DFT results

Task: estimate the HSE06 on r²SCAN geometries result for a Ga atom (bonded to 5 O; to 4 O without the defect; 3.47 Å from the defect) at an O vacancy holding two H (charge 0; as two H on metals; the missing O was bonded to 4 Zn; nearest metals Zn at 1.9 Å, Zn at 1.9 Å, Zn at 1.9 Å, Zn at 2.2 Å and Ga at 3.5 Å) in non-crystalline In–Ga–Zn oxide with [In]:[Ga]:[Zn] = 5:1:6 (remark: such values missed their lab check; a learned potential made the glass).
Answer: quadrupole coupling C_Q of ⁷¹Ga -13.3 MHz

Task: estimate the LAK on r²SCAN geometries result for an O atom (neighbours Zn at 2.02 Å (which has 5 O), In at 2.17 Å (5 O), In at 2.18 Å (5 O), Zn at 2.29 Å (4 O); 2.66 Å from the defect) at an O vacancy (charge 0; the missing O was bonded to 2 In and 2 Zn; nearest metals In at 1.7 Å, In at 2.0 Å, Zn at 2.1 Å, Zn at 2.5 Å and In at 3.6 Å) in a-InZnO (In:Zn = 1:1) (remark: such values missed their lab check; a learned potential made the glass).
Answer: quadrupole coupling C_Q of ¹⁷O -2.15 MHz and field-gradient asymmetry η 0.38